Crystal  Symmetry  Functional  Result
CsCuAlF6  C2  r2SCAN meta-GGA  crystal density 3.707 g/cm3; average nearest-neighbor distance 1.954 Å; lattice constant a 5.324 Å; lattice constant b 8.723 Å; unit-cell edge length c 6.513 Å; conventional unit-cell parameter β 91.60 deg
TiSi3C4  R3m  HSE06 hybrid DFT  theoretical band-gap energy 1.85 eV
Nb7V  I4/mmm  DFT (PBEsol)  elastic stiffness coefficient c33 266.1 GPa; elastic stiffness coefficient c44 18.81 GPa; Poisson's ratio from the Hill-averaged bulk and shear moduli 0.423; longitudinal wave speed cL in a polycrystal 5.082 km/s; transverse wave speed cT in a polycrystalline solid 1.860 km/s; θD from the mean sound velocity 244.6 K
Ta2Ti2CN3  P3m1  MACE-MPA-0 (machine-learned potential)  mean atomic volume 10.6 Å^3/atom